[r2SCAN+rVV10] freestanding (011)-oriented HfO2 thin film 8 cation layers thick, cut from the ferroelectric orthorhombic Pca2_1 phase, polar axis c, with 2 × (O replaced by 2 F) on each face per 37 Å² cell (remark: not checked against measurements; the bare film is only metastable): ionization energy shift with respect to the bare film (referenced to the bulk band edge, average of both faces) = 3.42 eV
[r2SCAN+rVV10] freestanding (010)-oriented Hf0.5Zr0.5O2 thin film 6 cation layers thick, cut from the ferroelectric orthorhombic Pca2_1 phase, polar axis c, Hf and Zr in alternate planes, with 4 H2O taken up on each face per 27 Å² cell (remark: not checked against measurements; the bare film is only metastable; some molecules are loosely bound and turn easily; sensitive to the arrangement of H): ionization energy shift with respect to the bare film (referenced to the bulk band edge, average of both faces) = 0.10 eV